Calculated properties

MACE-MPA-0 (machine-learned potential) predicts that InYTe2 (R3m) has a C44 of 16.07 GPa, a Hill-averaged Poisson ratio of 0.232, a polycrystalline P-wave velocity of 3.007 km s⁻¹, an isotropic aggregate VS of 1.776 km s⁻¹ and an elastic Debye temperature θD of 179.2 K.
DFT (PBEsol) gives ordered Zr0.5Hf0.5N (Pmmn) a compression modulus of 279 GPa.